Calculated properties

Formula, Symmetry, Case, Method, Remark, "Eb of interstitial C to the vacancy (no ZPE, Eb > 0 for attraction) [eV]", "C–vacancy binding energy (relative to interstitial C, positive for attraction, with r2SCAN ZPE correction) [eV]"
IrO₂, P4₂/mnm, "C bound to the Ir vacancy, carbon with 3 O in its first coordination shell", RPBE on rescaled r2SCAN geometries, not checked against measurements, 4.10, 4.07